DFT results

Task: estimate the CCSD(T) embedded in RPA+ result for cobalt interstitial migration in zinc-blende BN (charge state 0, unpaired electrons: 1) (remark: this method missed its lab check).
Answer: 3D migration barrier 0.79 eV

Task: estimate the HSE06 result for oxygen vacancy diffusion in θ-Al2O3 (charge state +2) (remark: not checked against measurements).
Answer: E_mig for one 2.57 Å hop (second-shortest jump length) 1.77 eV